Mn incorporated on the Ga sublattice paired with a Ga monovacancy in GaN (gallium mononitride) (charge +1, spin 2, about C1 symmetry, nucleus: Ga with 4 N at 1.93 to 1.94 Å, 4.53 Å from the atom with the most spin) was studied in r2SCAN on HSE06 geometries (remark: a state with opposed spins is lower; the ground state is unsure), where its CQ(⁶⁹Ga) equals 7.91 MHz and its ∫(ρ↑ − ρ↓) dV over the atom's Voronoi cell equals -0.004 electrons. adsorbed AlI₃ on the Al-terminated γ-phase TiAl(110) slab with a preadsorbed I coverage of 6.6 nm⁻² (periodic surface cell of 1.37 square nanometres) was studied in r2SCAN+rVV10//rev-vdW-DF2 (remark: the same calculation in rev-vdW-DF2 missed its lab check on clean surfaces; the surface itself rearranges; the layer rearranges into a higher form than its reference, and a lower one may exist; an adsorbed state may be short-lived; may include a further rebuilding of the surface; the slab's lower magnetic state isn't used), where its energy of adsorption (negative = exothermic) equals 0.47 eV. An ordered monolayer of the sulfonic acid C12H26O3S (R-SO3H → RSO3* + ½ H2, R = dodecyl) on clean NiAl(110) surface was studied in rev-vdW-DF2 (remark: this kind of calculation missed its lab check), where its energetically most favourable coverage on a per-molecule basis, of 3.46 and 4.33 equals 4.33 molecules/nm². Within HSE06, polar orthorhombic Hf₀.₅Zr₀.₅O₂ (space group 29) with cation-site K at 6.25% and compensating O vacancies on 4.69% of the O sublattice (mechanically free, single Hf₁₅Zr₁₅K₂O₆₁ SQS, monodomain, long axis as 1, polarization as 3, sign of P taken from the fluorite reference) (remark: not checked against measurements; a more distorted form of the stress-free polar phase is lower) is found to have a stress-form piezoelectric constant (e33) of -0.93 C/m², a stress-form piezoelectric constant (e31) of -1.47 C/m², a stress-form piezoelectric constant (e32) of -1.61 C/m², a stress-form piezoelectric constant (e15) of -0.27 C/m² and a stress-form piezoelectric constant (e24) of 0.40 C/m². P incorporated on the O sublattice in tetragonal rutile tin(IV) oxide (P relaxed into a vacancy–P_i-like complex with q = +3, phonon–electron scattering omitted, directional avg.) was studied in r2SCAN + T-matrix and Boltzmann transport (remark: this method missed its lab check on dopants that give free carriers; the defect's scattering is probably a little low), where its defect concentration at which κ_latt(300 K) is 10% below its defect-free value equals 5.2e+18 per cm³ and its defect concentration at which κ_latt(300 K) is 50% below its defect-free value equals 7e+19 per cm³. Within HSE06, Ru on Al's site in α-Al2O3 in R-3c (charge -2, spin 1/2, about C1 symmetry, nucleus: O with 3 Al at 1.75 to 1.90 Å and 1 Ru at 2.30 Å, 2.3 Å from the atom with the most spin) (remark: this charge is never the stable one) is found to have an isotropic ¹⁷O hyperfine constant A_iso of -96.8 MHz, an A_dip(¹⁷O) (A∥ = A_iso + 2A_dip) of -13.3 MHz, an oxygen-17 quadrupole coupling constant (QCC) of 2.51 MHz, a quadrupolar asymmetry parameter ηQ of 0.54, a ∫(ρ↑ − ρ↓) dV over the atom's Voronoi cell of 0.089 electrons and a local s-channel spin population (PAW-sphere projection) of 0.011 electrons. Within HSE06, Mg incorporated on the Ga sublattice paired with Si incorporated on the Ga sublattice in monoclinic gallium sesquioxide (charge +1, spin 1/2, on the Ga site with 4 O at a mean 1.84 Å and the Ga site with 6 O at a mean 2.00 Å, about C1 symmetry, nucleus: Mg with 6 O at 2.00 to 2.14 Å, part of the defect, 2.14 Å from the atom with the most spin) (remark: the isotropic part lacks core polarization) is found to have a ²⁵Mg principal hyperfine coupling constant of smallest magnitude of 1.20 MHz, a magnesium-25 hyperfine interaction along the principal axis of second-strongest coupling of 1.99 MHz and a principal value of A(²⁵Mg) with the greatest magnitude of 2.00 MHz. Au in an interstitial position in InN (indium mononitride) was studied in r2SCAN with HSE06 band edges + a hydrogenic model with r2SCAN's band mass (remark: an unsure finite-size correction; a lower state may be missing; spin-orbit coupling matters here, and is left out; less sure for a partly filled d or f shell; this method missed its lab check), where its (+/0) level relative to the valence band maximum equals 0.67 eV and its (+/0) level's depth below the conduction band minimum equals 0.01 eV. Within HSE06, Hf on Si's site near the interface of HfO2 on Si(001) (1.3 Å into the Si from interface 2, the lower (001) face of Si against HfO2, at a site bonded to 4 Si) (remark: one site in one model; its depth differs with its charge) is found to have a net spin magnetic moment in charge state +2 of 0.00 Bohr magnetons, a length of the shortest bond formed by the Hf atom, with O, charge state +2 of 1.933 Å and an IAO atomic charge of Hf for the defect in charge state +2 of 1.11 e. A Ga atom (bonded to 4 N at 1.93 to 1.99 Å; 3.4 Å from the defect's centre; 4.2 Å into the GaN from the interface at the N face (000-1) of GaN) at interstitial H (charge +1; 5.4 Å into the GaN from the interface at the N face (000-1) of GaN) in a stack of Al2SiO5 on GaN(0001) was studied in HSE06 ΔSCF (remark: atoms' shifts narrowly missed their lab check; one small model of the interface), where its Ga 2p binding energy shift with respect to the same atom without the defect equals 0.40 eV. A Zn atom (neighbours O at 1.96, 2.03, 2.03 and 2.09 Å; nearest metal Zn at 2.71 Å; 3.99 Å from the defect) at an O vacancy (charge +2; the missing O was bonded to 1 In and 2 Ga; nearest metals In at 2.0 Å, Ga at 2.3 Å, Ga at 2.5 Å, Ga at 3.5 Å and Ga at 3.7 Å) in amorphous In-Ga-Zn oxide (In:Ga:Zn = 2:3:1) was studied in HSE06 ΔSCF on r2SCAN geometries (remark: not checked against measurements; a learned potential made the glass; includes a lasting rearrangement of the glass; without the cell's charged background, about 0.2 eV higher per unit of positive charge), where its Zn 2p core-level binding energy shift relative to the Zn average in the defect-free film equals 0.96 eV. the reaction RuH2(PF3)4(g) + AlH3(N(CH3)3)(g) → RuAl(s) + N(CH3)3(g) + 4 PF3(g) + 5/2 H2(g) was studied in optB88-vdW//rev-vdW-DF2 (remark: this method missed its lab check, putting depositions too far uphill), where its E_elec(products) − E_elec(reactants) equals 1.03 eV, its reaction free energy at 200 °C with each gas at 1 bar equals -3.05 eV, its reaction free energy at 300 °C with each gas at 1 bar equals -3.82 eV and its reaction free energy at 400 °C with each gas at 1 bar equals -4.59 eV.